Computed values

Formula & System & Method & Remark & Vertical photoionization energy (electron release from charge -2) [eV] & Vertical emission energy if radiative (hole capture at charge -2) [eV] \\
\hline
α-quartz SiO$_2$ & Li$_{i}$–N$_{O}$, net spin 1 μB at charge -1 and 0 μB at charge -2, in a metastable form at charge -2 & r²SCAN & one charge is never the lowest (negative U); the pair isn't bound at some charges; such energies were too low in their lab check & 2.49 & 4.12 \\